Computed values

a free-standing (001) film of 6 cation layers cut from brookite (Pbca) TiO2 (indexed on a 9.2 × 5.4 × 5.1 Å cell, at +2% biaxial strain, bare) was studied in one-shot HSE06 on r²SCAN+rVV10 orbitals and geometries (remark: not checked against measurements; the k-mesh can miss a band edge), where its ionisation energy (mean of both faces) equals 8.25 eV.
the F-43m SiGe host with gallium incorporated at 3.12% of the germanium lattice positions (7.3×10²⁰ cm⁻³) (ordered alloy, neutral dopants in a periodic supercell, undoped r2SCAN lattice parameters, without SOC) was studied in r²SCAN (remark: not checked against measurements), where its Fermi level below the valence band edge (undoped host with as many holes in rigid bands) equals 0.296 eV and its density of states at the Fermi level (undoped host with as many holes in rigid bands) equals 4e+21 per eV per cm³.